DFT results

| crystal | symmetry | functional | result | lab value |
|---|---|---|---|---|
| ordered GaTe₀.₅Se₀.₅ | R3m | r2SCAN meta-GGA | crystallographic density D_x 5.01 g cm⁻³; ΔE vs. competing phases 33 meV per atom; crystal binding energy relative to isolated atoms 3.16 eV/atom | - |
| elpasolite Cs₂F₆LaNa | Fm3̄m | r2SCAN meta-GGA | crystallographic density D_x 4.55 g cm⁻³; ΔE vs. competing phases 21 meV per atom; crystal binding energy relative to isolated atoms 4.70 eV/atom | - |
| Bi₂Cl₆S₇SeW₄ | P3 | r2SCAN meta-GGA | crystallographic density D_x 5.61 g cm⁻³; ΔE vs. competing phases 28 meV per atom; crystal binding energy relative to isolated atoms 4.33 eV/atom | - |
| Sr3Ta4O12F2 | R-3m | r2SCAN meta-GGA | crystallographic density D_x 6.86 g cm⁻³; ΔE vs. competing phases 23 meV per atom; crystal binding energy relative to isolated atoms 6.89 eV/atom | - |
| Sc3Ir | Pnma | r2SCAN meta-GGA | crystallographic density D_x 6.35 g cm⁻³; ΔE vs. competing phases 35 meV per atom; crystal binding energy relative to isolated atoms 5.45 eV/atom; density of states at the Fermi level 0.58 per eV per atom | - |
| Ca₃N₂ | C2/m | r2SCAN meta-GGA | crystallographic density D_x 2.60 g cm⁻³; ΔE vs. competing phases 72 meV per atom; crystal binding energy relative to isolated atoms 4.05 eV/atom | Ca3N2 (γ, orthorhombic): density 2.73 g/cm³ (theoretical density) |
| AlBr₆Y | C2/c | r2SCAN meta-GGA | crystallographic density D_x 3.04 g cm⁻³; ΔE vs. competing phases 6 meV per atom; crystal binding energy relative to isolated atoms 3.66 eV/atom | - |
| Li7SrCo10Al12 | Amm2 | r2SCAN meta-GGA | crystallographic density D_x 3.88 g cm⁻³; ΔE vs. competing phases 40 meV per atom; crystal binding energy relative to isolated atoms 3.79 eV/atom; density of states at the Fermi level 0.30 per eV per atom | - |